clean AlN(10-10), surface N atom (bonded to 3 Al, and to Al of the adsorbate; level with the adsorbate-free surface's top heavy atom) beside intact adsorbed AlEt3, θ = 1.08 nm⁻²; HSE06 ΔSCF on r2SCAN+rVV10 geometries (remark: its lab check passed, but had no case like this; partly dissociated, with a bond stretched by over 18%; at best metastable, as a reacted form is lower); N 1s BE (vs. E_vac of the adsorbate-free surface, one-point calibration to experiment): 401.15 eV; N 1s chemical shift referenced to the substrate's own N 1s line: 0.03 eV
bare anatase TiO2(101), O atom (bonded to C) of intact adsorbed CO, coverage 0.86 per nm²; r2SCAN ΔSCF on r2SCAN+rVV10 geometries; O 1s XPS shift due to initial-state effects, measured from the substrate's own peak: 3.24 eV
dissociation of adsorbed CH3OH to adsorbed CH3 and OH on the Mo(110) surface with CH2CHCH2 preadsorbed at a coverage of 2.7 nm⁻², cell cross-section 1.12 nm^2; harmonic transition-state theory on rev-vdW-DF2 (remark: this method missed its lab check on clean surfaces' barriers; only an estimate, as no saddle converged); log₁₀ of the forward rate constant kf (s⁻¹) at 200 °C: 5.8; log₁₀ of the forward rate constant kf (s⁻¹) at 300 °C: 7.3; log₁₀ of the forward rate constant kf (s⁻¹) at 400 °C: 8.4; log10 of the reverse rate constant in s⁻¹ at 300 °C, per site at unit coverages: -8.3
initially bare ZrN(100), after adsorbing 4.8 O per nm², reaction H2O(g) → O(surface) + H2(g), 0.84 nm² cell; r2SCAN+rVV10 (remark: not checked against measurements; a rebuilt layer, which a real surface needn't reach); mean energy change of the reaction on going from zero to this coverage: -1.83 eV